Q: What does r²SCAN molecular dynamics give for one impact of a neutral 25 eV Xe atom on (100) surface of silicon, initially bare with p(2×2) buckled dimers, after addition of 10.2 chlorine atoms per square nanometer (incident along the normal, aimed at a point 0.1 Å from the highest Si atom, on a line that passes 1.85 Å from Cl 1.0 Å above the top and 0.10 Å from Si at the top, slab at 0 K, depths below the host's highest atom, negative above it) (remark: one trajectory, not a mean)?
A: The slab KE at t = 69.9 fs is 12.12 eV, the slab KE at t = 111.8 fs is 12.63 eV, the slab KE at t = 195.8 fs is 7.43 eV, the slab KE at t = 279.8 fs is 8.11 eV, the slab KE at t = 405.8 fs is 8.47 eV and the slab KE at t = 489.8 fs is 6.09 eV.